Computed values

We ran r2SCAN on Ni<sub>2</sub>GaO<sub>4</sub> (space group Fd-3m) and found that its density is 6.07 g cm⁻³, its energy relative to competing phases is 15 meV/atom, its crystal binding energy relative to isolated atoms is 4.84 eV/atom and its DOS at the Fermi level is 0.45 per eV per atom.
We ran r2SCAN on LaWN3 (space group C2/m) and found that its density is 5.86 g cm⁻³, its energy relative to competing phases is 156 meV/atom and its crystal binding energy relative to isolated atoms is 6.32 eV/atom.
We ran r2SCAN on ThO<sub>2</sub> (space group P4/nmm) and found that its density is 10.47 g cm⁻³, its energy relative to competing phases is 222 meV/atom and its crystal binding energy relative to isolated atoms is 7.82 eV/atom. Experimentally, ThO2 (Fm-3m) has a density of 9.8 g/cm³ and a cohesive energy of 8.022 eV per atom (heats of formation).
We ran r2SCAN on RbNbF<sub>3</sub> (space group Pm-3m) and found that its density is 4.62 g cm⁻³, its energy relative to competing phases is 334 meV/atom and its crystal binding energy relative to isolated atoms is 4.57 eV/atom.
We ran r2SCAN on AcSbS (space group P4/nmm) and found that its density is 7.31 g cm⁻³, its energy relative to competing phases is -108 meV/atom, its crystal binding energy relative to isolated atoms is 4.86 eV/atom and its DOS at the Fermi level is 0.09 per eV per atom.
We ran r2SCAN on La<sub>5</sub>P<sub>2</sub>S<sub>3</sub> (space group I4/mmm) and found that its density is 5.35 g cm⁻³, its energy relative to competing phases is 9 meV/atom, its crystal binding energy relative to isolated atoms is 5.76 eV/atom and its DOS at the Fermi level is 0.39 per eV per atom.
When Np3Ir2Ga9 (space group Immm) is calculated with r2SCAN, the density is 11.26 g cm⁻³, the energy relative to competing phases is 27 meV/atom, the crystal binding energy relative to isolated atoms is 4.35 eV/atom and the DOS at the Fermi level is 0.29 per eV per atom.
When SrSiO3 (space group Pm-3m) is calculated with r2SCAN, the density is 5.55 g cm⁻³, the energy relative to competing phases is 278 meV/atom and the crystal binding energy relative to isolated atoms is 5.99 eV/atom. Measurements on SrSiO3 (hexagonal SrSiO3) find a density of 3.65 g/cm³ (single crystal).